Calculated properties

r2SCAN run on NbRu2Pt (space group P4/mmm), Mo substituting for Nb, 1 in 8 finished: substitution energy = 1.01 eV
PBEsol run on tetragonal silicon(IV) sulfide, Ni_Si center, 1 of 8 replaced finished: substitution energy = 3.05 eV
SevenNet-0 (machine-learned potential) run on CdSiAs2 (space group P-4m2), Al substituting for Si, 1 in 8 finished: substitution energy = -0.49 eV
HSE06 run on NbO₆Pb₂Ti (space group P4/mmm), Zr_Ti center, 1 of 4 replaced finished: substitution energy = -0.40 eV
HSE06 run on In₃PtY₄ (space group P4/mmm), Au_Pt center, 1 of 4 replaced (remark: doubtful) finished: substitution energy = 0.78 eV
PBEsol run on CdInSbTe (space group R3m), Si substituting for Sb, 1 in 7 (remark: doubtful) finished: substitution energy = 1.13 eV
optB88-vdW run on GePt₂ (space group P31m), Nb_Pt center (11-fold site), 1 of 18 replaced (remark: doubtful: it includes the strain energy of another functional's geometry) finished: substitution energy = -0.05 eV
HSE06 run on AgBiCa (space group Cmc2₁), Cd_Ag center, 1 of 8 replaced (remark: doubtful: it includes the strain energy of another functional's geometry) finished: substitution energy = 0.81 eV